| compound | space group | theory | result |
|---|---|---|---|
| PtV2S6 | C2/m, No. 12 | r2SCAN+rVV10 | states at the Fermi level per eV per atom of its element (Pt 5d) 0.44; states at the Fermi level per eV per atom of its element (V 3d) 0.28; states at the Fermi level per eV per atom of its element (S 3p) 0.079 |
| Y6Ag2Ge | P-62m, No. 189 | r2SCAN | shear modulus 17.7 GPa; Young's modulus 48.2 GPa; Poisson ratio 0.36; density 5.60 g/cm³; hydrostatic bulk modulus 58.4 GPa; universal anisotropy index 2.7 |
| CaZnOSe | P63mc | r2SCAN | quadrupole coupling size (Zn) 18.9 MHz; highest NQR line (Zn) 5.68 MHz; field gradient Vzz (O) 4.81 ×10²¹ V/m²; field gradient's asymmetry (O) 0.00; quadrupole coupling size (O) 2.98 MHz; highest NQR line (O) 0.893 MHz |
| C13H18N2O | P21 | r2SCAN+rVV10 | nearest neighbours (H–N) 1.01 Å; nearest neighbours (C–H) 1.08 Å; nearest neighbours (C–O) 1.23 Å; nearest neighbours (C–C) 1.39 Å |